According to DFT-PBE, Li2VNbSe6 (space group P4/m) (on the lattice of Li2TaNbSe6) has a density of states within about 0.2 eV of the Fermi level of 0.432 states/eV per atom, a spin polarisation near the Fermi level of 15.66 % and a largest spin moment on one atom of 0.365 μB. At the DFT-PBE level, Ti₄CN (space group I-4m2, tetragonal) (-1% strain applied along the [100] axis) shows a density of states within about 0.2 eV of the Fermi level of 0.519 states/eV per atom. At the DFT-PBEsol level, hcp tantalum shows a density of states within about 0.2 eV of the Fermi level of 1.293 states/eV per atom and a mean Fermi velocity of 4.909 10⁵ m/s. At the DFT-PBEsol level, NiAuO₂ (space group P6₃/mmc, hexagonal) (-1.5% strain applied along the [1-100] axis) shows a density of states within about 0.2 eV of the Fermi level of 0.542 states/eV per atom, a spin polarisation near the Fermi level of 57.87 %, a largest spin moment on one atom of 0.627 μB, an energy relative to the unstrained cell of 1.111 meV/atom and a uniaxial stress, positive in tension of -2.046 GPa. According to AM05, TaNb3N4 (space group Pmm2) (-1.5% biaxial strain in the (001) plane) has a density of states within about 0.2 eV of the Fermi level of 0.198 states/eV per atom. According to DFT-PBEsol, Zr₂NbO₆ (space group P-3m1, trigonal) (+3.6% isotropic strain within the (0001) plane) (remark: doubtful: the average over energy may be far from the value at the Fermi level itself, and can even change the other way) has a density of states within about 0.2 eV of the Fermi level of 0.637 states/eV per atom. At the optB88-vdW level, CoPdTa₂Si₄ (space group Pm, monoclinic) (3 GPa) shows a density of states within about 0.2 eV of the Fermi level of 0.487 states/eV per atom. At the DFT-PBEsol level, TaTiRu2Co2 (space group Imm2) (-4.5% biaxial strain in the (010) plane) shows a density of states within about 0.2 eV of the Fermi level of 1.204 states/eV per atom, an energy relative to the unstrained cell of 80.05 meV/atom and a mean in-plane stress, positive in tension of -21.87 GPa. At the DFT-PBEsol level, B₄N₂AsP (space group P1, triclinic) (-1% strain applied along the [001] axis) shows a density of states within about 0.2 eV of the Fermi level of 0.133 states/eV per atom, an energy relative to the unstrained cell of 0.611 meV/atom and a uniaxial stress, positive in tension of -1.979 GPa. At the DFT (r2SCAN) level, BaSi2 (space group P6/mmm) shows a density of states within about 0.2 eV of the Fermi level of 0.603 states/eV per atom. According to PBE+D4, Zn₃Ag (space group P-6m2, hexagonal) (+3.6% isotropic strain within the (0001) plane) (remark: doubtful) has a density of states within about 0.2 eV of the Fermi level of 0.249 states/eV per atom, a mean Fermi velocity of 10.67 10⁵ m/s and an energy relative to the unstrained cell of 17.44 meV/atom. At the PBE+D3(BJ) level, TaSSe (space group R3m, rhombohedral) shows a density of states within about 0.2 eV of the Fermi level of 0.784 states/eV per atom and a mean Fermi velocity of 2.581 10⁵ m/s. At the PW91 level, Sn₂Ga₂Ni₃ (space group Cm, monoclinic) (+2% strain along the [100] axis, no transverse cell relaxation) shows a density of states within about 0.2 eV of the Fermi level of 0.485 states/eV per atom. At the DFT (LDA) level, Ta₂NbTi₂C₅ (space group Imm2, orthorhombic) shows a density of states within about 0.2 eV of the Fermi level of 0.332 states/eV per atom. At the vdW-DF-C09 level, Cu₃Co (space group Cmmm, orthorhombic) shows a density of states within about 0.2 eV of the Fermi level of 0.713 states/eV per atom, a mean Fermi velocity of 3.872 10⁵ m/s, a spin polarisation near the Fermi level of -51.43 % and a largest spin moment on one atom of 1.479 μB. According to WC, Nb₃B₄ (space group Immm, orthorhombic) has a density of states within about 0.2 eV of the Fermi level of 0.303 states/eV per atom.